Simulation summary

With r2SCAN meta-GGA, we obtain for Y2Ni2Zn in Immm a longest distance from Y to its first shell of neighbours of 3.489 Å.

With DFT (PBEsol), we obtain for KNaSrCaI6 in #146 (-2% uniaxial strain parallel to [11-20]) a theoretical band gap of 3.95 eV.